RbNa₅H₆ (space group P-62m) by r2SCAN meta-GGA -> average ε∞ 2.896, isotropically averaged refractive index n(λ → ∞) 1.702, ne − no -0.004
Sc₂AsTe (space group R-3m) by GGA-PBEsol -> formation enthalpy -1.4 eV per atom